DFT results

* intermetallic Y2CuAu (P21/m): r²SCAN total magnetic moment per atom 0.00 μ_B/atom
* SnF2 (P41212): HSE calculated energy band gap 4.26 eV
* K2ZrV2O8 (P-3): r2SCAN+U bulk elastic modulus 35 GPa
* ordered MgSe0.2S0.8 (I4/m), temperature: 300: Boltzmann equation in r2SCAN+rVV10 isotropic average of the lattice thermal conductivity tensor at 300 K (Boltzmann transport, r2SCAN meta-GGA) 7.15 W/(m K), lattice thermal conductivity along the least conductive direction at 300 K (BTE, r2SCAN) 6.81 W/(m K), κ_L anisotropy (max/min) at 300 K from the r²SCAN phonon BTE 1.15, mean relative phonon linewidth at 300 K (BTE, r2SCAN) 1.67 %, r2SCAN BTE coherent share of κ_lat at 300 K 6.31 %
* Y3Cu3Sb4 (yttrium copper antimonide) (I-43d): GGA-PBEsol bulk elastic modulus 87 GPa
* disilicon dinitride oxide (Cmc21): BSE on r2SCAN N K-edge linear dichroism 2.91 Mb, E_CBM − E_peak for the first N K-edge XANES peak (BSE) 0.0 eV
* ZrTeS (P3m1): r2SCAN+rVV10 ΔH_f -1.42 eV atom⁻¹
* Ba8In8O19 (barium indium oxide) (Cm): r2SCAN+rVV10 total magnetic moment per atom 0.00 μ_B/atom